Calculated properties

Within scalar-relativistic PBE0, the Ar + Te system (two neutral atoms in free space) (lowest state found, E(AB) − E(A) − E(B)) (remark: not checked against measurements) is found to have an interaction energy at a separation of 3.25 Å of 0.092 eV and an interaction energy at a separation of 3.5 Å of 0.032 eV.
Within scalar-relativistic PBE0, the Be + S system (two neutral atoms in free space) (lowest state found, E(AB) − E(A) − E(B)) (remark: not checked against measurements) is found to have an interaction energy at a separation of 0.07 Å of 8350.4 eV, an interaction energy at a separation of 0.1 Å of 4970.8 eV, an interaction energy at a separation of 0.125 Å of 3500.2 eV, an interaction energy at a separation of 0.15 Å of 2593.5 eV, an interaction energy at a separation of 0.2 Å of 1584.6 eV and an interaction energy at a separation of 0.25 Å of 1055.4 eV.